DFT results

Calculations on Nb2Te (P4/nmm) with rev-vdW-DF2 yield a mean density of states in a window of roughly ±0.2 eV centred on E_F of 0.760 states/eV per atom. With SevenNet-l3i5 (machine-learned potential), we obtain for the neutral Vac_Al defect (next to 10 Al and 2 Ni) in NiAl7 (Fm-3m) (supercell of 64 atoms, under aluminum-rich conditions) a defect formation enthalpy ΔH_f of 0.0 eV. With DFT (r2SCAN), we obtain for Nb substituting for Pt in PtTe2 (P-3m1) (5.56% Nb) a mean density of states in a window of roughly ±0.4 eV centred on E_F of 0.409 states/eV per atom. With hybrid DFT (HSE06), we obtain for Nb9AlB17 (C2/m) (two solute atoms near each other) (remark: doubtful: it includes the strain energy of another functional's geometry) a defect pairing energy (negative when pairing is favourable) of 0.370 eV. Calculations on a (100)-oriented surface of NiBi (Cmcm) (thickness t = 5.5 Å) with DFT (LDA) yield a calculated band gap E_g of 0.0 eV. Experimentally, bulk NiBi (B8_1, P63/mmc) has a band gap of 0 eV (a metal, no gap). Calculations on HfTiZnGa (I-4m2) with hybrid DFT (HSE06) yield a mean density of states in a window of roughly ±0.4 eV centred on E_F of 0.557 states/eV per atom. With DFT (r2SCAN), we obtain for the B_C defect in Y4CTe2 (P-1) (on 1 of 5 sublattice sites) a mean density of states in a window of roughly ±0.4 eV centred on E_F of 0.628 states/eV per atom. Calculations on a (100)-oriented surface of ordered Hg0.4Zn0.6Te (I-4m2) (thickness t = 4.4 Å) with DFT (LDA) yield a calculated band gap E_g of 1.9 eV. With r²SCAN+rVV10, we obtain for Co substituting for Ti in TiO2-II (Pbcn) (1 in 8) a total magnetic moment per cell of 5 Bohr magnetons and a largest atomic spin magnetic moment of 3.158 Bohr magnetons. Calculations on the neutral Vac_Cs defect in CsIrS2 (P6_3/mmc) (supercell size: 32 atoms, reference: pure elements) with hybrid DFT (HSE06) (remark: doubtful: it includes the strain energy of another functional's geometry) yield a defect formation enthalpy ΔH_f of 1.7 eV. Calculations on SrCuO6I (P312) with SevenNet-l3i5 (machine-learned potential) yield a single-crystal elastic constant C44 of 33.35 GPa, a VRH Poisson's ratio of 0.308, a polycrystalline longitudinal elastic wave velocity v_l of 5.163 km s⁻¹, a S-wave velocity of the polycrystalline material of 2.721 km s⁻¹ and an elastic Debye temperature θ_D of 374.3 K. Calculations on SrPdF6 (R-3m) with hybrid DFT (HSE06) yield a unit-cell edge length a of 7.301 angstrom, a lattice parameter c of 6.954 angstrom, a mass density of 4.781 g/cm3, a mean nearest-neighbour distance of 2.002 angstrom and a minimum interatomic distance of 1.898 angstrom.